When BaSrMgAs2 (Cmc21) is calculated with r2SCAN with spin–orbit coupling, the intrinsic S at T = 600 K (DOS scattering model) is -722 μV K⁻¹ and the intrinsic S at T = 900 K (DOS scattering model) is -559 μV K⁻¹.
We ran r2SCAN+rVV10 on InTe (R-3m) and found that its root-mean-square displacement of In along one axis at 0 K is 0.046 Å and its root-mean-square displacement of Te along one axis at 0 K is 0.044 Å.
We ran HSE06 with spin–orbit coupling on holes in cuprite-type Ag2O and found that its Seebeck coefficient α for a doping density of 1e+18/cm³ at 600 K is 579 μV K⁻¹, its Seebeck coefficient α for a doping density of 1e+19/cm³ at 600 K is 384 μV K⁻¹, its Seebeck coefficient α for a doping density of 1e+20/cm³ at 600 K is 214 μV K⁻¹ and its Seebeck coefficient α for a doping density of 1e+21/cm³ at 600 K is 121 μV K⁻¹.
When YVF6 (Fm-3m) is calculated with r2SCAN+U (remark: has imaginary modes; without LO-TO splitting), the maximum zone-center phonon frequency (no LO-TO splitting) is 638 cm⁻¹.